Calculated properties

The etch step H2O2(g) → H2O (near the surface, with no covalent bond to it) + O (on the site's neighbour Si and a further Si), with the surface's Si-Si parted (the first reaction of H2O2 near the Si-Si back bond of (*Si)2(*SiH)SiH; biaxially strained by +2%) on Si(100)-(2×1), with one H on each dimer atom (1.23 nm² cell) was studied in r2SCAN+rVV10 (remark: its k-points omit Γ, so the gap may be too wide), where its calculated gap of the thin slab with its surface states (before the step) equals 1.65 eV, its calculated gap of the thin slab with its surface states (at the transition state) equals 1.08 eV and its calculated gap of the thin slab with its surface states (with the products adsorbed) equals 1.78 eV.
Ba on Zr's site in monoclinic ZrO2 (P21/c) (charge -1, spin 1/2, about C1 symmetry, nucleus: Zr with 7 O at 2.05 to 2.23 Å, 2.19 Å from the atom with the most spin) was studied in HSE06 (remark: this charge is never the stable one; the isotropic part is numerically unsure by about 3 MHz; the isotropic part lacks core polarization), where its principal ⁹¹Zr hyperfine value (smallest in size) equals 5.47 MHz, its principal ⁹¹Zr hyperfine value (middle in size) equals 5.68 MHz and its principal ⁹¹Zr hyperfine value (largest in size) equals 6.49 MHz.